Calculated properties

| compound | symmetry | method | Hf–As nearest-neighbor distance [Å] | La–As nearest-neighbor distance [Å] |
|---|---|---|---|---|
| La₃HfAs₄ | Cmmm | r2SCAN+rVV10 | 2.80 | 2.98 |